Computed values

According to r²SCAN, 2 added H at a regular Ge-Ge bond near the nitridated GeO₂/Ge(001) interface (Ge side of interface 2, d = 1.1 Å) (remark: one site in one model; one charge is only metastable; the passivant doesn't stay bonded at the defect; its depth differs with its charge; the same calculation in HSE06 missed its lab check) has a trap energy ET − EV for the +4/+3 transition, referenced to the Ge valence band of -0.38 eV, a trap energy ET − EV for the +4/+2 transition, referenced to the Ge valence band of -1.38 eV, a trap energy ET − EV for the +3/+2 transition, referenced to the Ge valence band of -2.38 eV, a trap energy ET − EV for the +2/+1 transition, referenced to the Ge valence band of 0.30 eV and a trap energy ET − EV for the +2/0 transition, referenced to the Ge valence band of -0.06 eV.